Compound; System; Functional; Remark; Work function φ [eV]
TiSSe; sheet; r2SCAN; doubtful; 5.51
Nb2CS2; ultrathin sheet; PBE; -; 5.54
TiSe2; ultrathin sheet; HSE06; doubtful: this k-mesh is coarse for a metal; 5.16
TiZrS2Se2; ultrathin sheet; PBE; -; 5.56
NbSSe; ultrathin sheet, under an in-plane biaxial strain of +1%; r2SCAN; doubtful; 5.80
HfSnSe2S2; ultrathin sheet, -0.8% in-plane uniaxial strain perpendicular to the shortest lattice vector; PBE; doubtful; 6.02
Ti4SeS7; ultrathin sheet; PBEsol; -; 5.67
VHfS2Se2; ultrathin sheet, +2% uniaxial strain along the shortest lattice vector, other dimensions fixed; PW91; doubtful; 5.48
NbSe2; ultrathin sheet, +1% uniaxial strain along the shortest lattice vector; rev-vdW-DF2; -; 5.12
HfZrSn2Se8; ultrathin sheet, under an in-plane biaxial strain of -1.5%; PBEsol; -; 5.69
TiSnS3Se; sheet, +2% biaxial strain in its plane; r2SCAN+rVV10; -; 6.17
TiSnSe4; ultrathin sheet, under an in-plane biaxial strain of +1.5%; r2SCAN; -; 6.13
NbWS4; ultrathin sheet; PBE+rVV10L; -; 5.92
HfMoSe2Te2; ultrathin sheet; PBE; doubtful; 4.97
NbMoS4; ultrathin sheet, under an in-plane biaxial strain of +1%; MS2; -; 6.19
AgGaSSe; sheet; PBEsol; doubtful; 5.54
ZrTiSe4; ultrathin sheet, under an in-plane biaxial strain of +2%; LDA; doubtful: the k-mesh, or the interpolation on it, may be too coarse; 5.49
ZrSeTe; ultrathin sheet, under an in-plane biaxial strain of -3%; r2SCAN; doubtful; 4.92
WTiSe4; ultrathin sheet; optB88-vdW; -; 5.69
TeMoO6; ultrathin sheet; PBE; doubtful; 9.42
CuSnO2; sheet; r2SCAN; doubtful; 4.92
Nb2SSe3; ultrathin sheet; PBEsol; -; 5.66
TaS2; ultrathin sheet, at the lattice parameters of HfS2; PBEsol; -; 5.25
MoSnS2Se2; ultrathin sheet; PBEsol; -; 5.39
VPBr; sheet, -1% biaxial strain in its plane; LDA; doubtful; 4.32
FeCoO4; ultrathin sheet, under an in-plane biaxial strain of +2%; LDA; -; 7.51
CuGaAsCl; ultrathin sheet; LDA; doubtful; 4.47
VS2; ultrathin sheet; LDA; doubtful; 6.21
SnSTe; sheet; LDA; doubtful; 5.98
SnWO3; ultrathin sheet; PBEsol; -; 3.76
WMoTe4; ultrathin sheet; PBE; -; 4.41
MoS2; ultrathin sheet, under an in-plane biaxial strain of -1%; PBEsol; -; 5.65